Computed values

With r2SCAN, we obtain for a (010) film of BaSr2FeO5 (about 12 Å thick (on the ordered crystal's own axes), with S for the outermost O) (remark: doubtful) a DOS near E_F (about ±0.2 eV) of 0.122 states/eV per atom and an electron spin polarization in an energy window around E_F of -4.06 %.
Calculations on a (110)-oriented surface of TaNbCo [Fmmm] (8.5 Å thick layer) with HSE06 yield a DOS near E_F (about ±0.2 eV) of 0.688 states/eV per atom.
Calculations on a (001)-oriented surface of Zr4CuSe4S4 [F-43m] (10.4 Å thick layer) with HSEsol yield a DOS near E_F (about ±0.2 eV) of 0.267 states/eV per atom.
With r2SCAN, we obtain for a (10-10)-oriented surface of MgYNi2Ga2 [P-3m1] (3.6 Å thick layer) a DOS near E_F (about ±0.2 eV) of 0.591 states/eV per atom.
Calculations on a (110)-oriented surface of ThNiSi [I41md] (7.1 Å thick layer) with LDA yield a DOS near E_F (about ±0.2 eV) of 0.974 states/eV per atom.
Calculations on a (100)-oriented surface of YPd2Sn2 [P4/nmm] (4.4 Å thick layer) with r2SCAN yield a DOS near E_F (about ±0.2 eV) of 0.539 states/eV per atom.
Calculations on a (010)-oriented surface of Co7Ga3 [C2/m] (6.0 Å thick layer) with PBEsol yield a DOS near E_F (about ±0.2 eV) of 1.163 states/eV per atom, an electron spin polarization in an energy window around E_F of -64.06 % and a highest spin moment of any atom of 1.843 μ_B.
Calculations on a (11-20)-oriented surface of MoRhCo2 [P3m1] (6.6 Å thick layer) with SOGGA yield a DOS near E_F (about ±0.2 eV) of 1.299 states/eV per atom, an electron spin polarization in an energy window around E_F of -36.88 % and a highest spin moment of any atom of 1.933 μ_B.